Computed values

At the r2SCAN+rVV10 level, phenylphosphonic acid adsorbed on bare TiN(100) surface (1.16 nm² cell) shows a minimum O(molecule)–Ti(surface) distance of 2.12 angstrom, a minimum C(molecule)–Ti(surface) distance of 2.33 angstrom, a minimum H(molecule)–N(surface) distance of 1.84 angstrom, a relative lengthening of the adsorbate's most stretched C-C bond on adsorption of 7 % and a Q_Bader(adsorbate) of -1.15 e.